Computed values

r²SCAN run on MoRh2Co (I4/mmm), neutral rhodium vacancy defect (Vac_Rh), 32-atom cell, μ_i = μ_i(pure element) finished: formation energy = 2.76 eV
SevenNet-l3i5 (machine-learned potential) run on Ir4CuGa3 (I4/mmm), neutral gallium-on-copper antisite defect (Ga_Cu), 32-atom cell, μ_i = μ_i(pure element) finished: formation energy = -0.64 eV
r²SCAN run on Li5CuO4 (C2/m), neutral lithium vacancy defect (Vac_Li) (site 2 of 3), 40-atom cell, μ_i = μ_i(pure element) finished: formation energy = 4.14 eV
r²SCAN run on RuCuAl4 (I4/mmm), neutral aluminum vacancy defect (Vac_Al), 24-atom cell, μ_i = μ_i(pure element) finished: formation energy = 1.28 eV
SCAN+rVV10 run on W5Mo7 (P2/m), neutral molybdenum vacancy defect (Vac_Mo) (site 2 of 4), tungsten-rich, 24 atoms/cell (remark: doubtful: it includes the strain energy of another functional's geometry) finished: formation energy = 3.57 eV
GGA-PBEsol run on Si3C (Cmcm), neutral carbon vacancy defect (Vac_C), carbon-rich, 32 atoms/cell finished: formation energy = 0.18 eV
r²SCAN run on In3GaAs3Sb (P1), neutral gallium interstitial (Ga_i), 32-atom cell, μ_i = μ_i(pure element) finished: formation energy = 2.08 eV
GGA-PBEsol run on Ti2Ni2Cu2InAl (P-4m2), neutral Ti vacancy (8-fold site), 32-atom cell, from the pure elements finished: formation energy = 1.92 eV
GGA-PBEsol run on NaBiZr2O6 (C2/m), neutral O vacancy (3-fold site), 30-atom cell, from the pure elements finished: formation energy = 4.49 eV
WC run on Sc4AsSb2Bi (P2/m), neutral Bi-on-Sc antisite (next to 1 As, 2 Bi and 3 Sb), 32-atom cell, from the pure elements (remark: doubtful: it includes the strain energy of another functional's geometry) finished: formation energy = 3.21 eV
GGA-PBEsol run on Cd6S2Se3Te (Pm), neutral Cd interstitial, 24-atom cell, from the pure elements finished: formation energy = 2.27 eV
GGA-PBEsol run on Y3Zn2Ga (P-3m1), neutral gallium vacancy defect (Vac_Ga), 36-atom cell, μ_i = μ_i(pure element) finished: formation energy = 2.05 eV
GGA-PBEsol run on WPd6Zn (P4/mmm), neutral palladium vacancy defect (Vac_Pd) (next to 8 Pd, 2 W and 2 Zn), 32-atom cell, μ_i = μ_i(pure element) finished: formation energy = 2.10 eV
PET-MAD-S 1.6 (machine-learned potential) run on Ti3AuH3 (Pm-3n), neutral C interstitial, 28-atom cell, from the pure elements finished: formation energy = 1.25 eV
SevenNet-0 (machine-learned potential) run on Mg2Au9 (P-1), neutral gold vacancy defect (Vac_Au) (site 1 of 5), magnesium-rich, 33 atoms/cell finished: formation energy = 0.13 eV
r2SCAN+SOC run on Ag4SnBi (F-43m), neutral H interstitial, 24-atom cell, from the pure elements (remark: doubtful: it includes the strain energy of another functional's geometry) finished: formation energy = 0.51 eV
HSE06 run on Mn5Co6Si (Immm), neutral Si-on-Mn antisite (site 1 of 3), 24-atom cell, from the pure elements (remark: doubtful: it includes the strain energy of another functional's geometry) finished: formation energy = -1.70 eV
optPBE-vdW run on NbTi5O12 (C2/m), neutral oxygen vacancy defect (Vac_O) (site 1 of 5), 36-atom cell, μ_i = μ_i(pure element) (remark: doubtful: it includes the strain energy of another functional's geometry) finished: formation energy = 5.55 eV
r²SCAN run on ScMnFe4 (F-43m), neutral Sc-on-Fe antisite, 24-atom cell, from the pure elements finished: formation energy = 0.70 eV
HSE06 run on Ge2Si3C3 (Pm), neutral silicon-on-germanium antisite defect (Si_Ge) (site 2 of 2), 32-atom cell, μ_i = μ_i(pure element) (remark: doubtful: it includes the strain energy of another functional's geometry) finished: formation energy = -0.34 eV
HSE06 run on Mg14CrGa (P-6m2), neutral magnesium vacancy defect (Vac_Mg) (next to 12 Mg), 32-atom cell, μ_i = μ_i(pure element) (remark: doubtful: it includes the strain energy of another functional's geometry) finished: formation energy = 0.78 eV
r²SCAN run on MgCu6Al (P-6m2), neutral copper vacancy defect (Vac_Cu) (site 1 of 2), 24-atom cell, μ_i = μ_i(pure element) finished: formation energy = 0.84 eV
MACE-MPA-0+D3(BJ) (machine-learned potential) run on ZrTi2SiO8 (Cmmm), neutral silicon vacancy defect (Vac_Si), 48-atom cell, μ_i = μ_i(pure element) finished: formation energy = 13.28 eV
SevenNet-0 (machine-learned potential) run on In2GaP3 (R3), neutral phosphorus vacancy defect (Vac_P) (site 1 of 4), 24-atom cell, μ_i = μ_i(pure element) finished: formation energy = 1.33 eV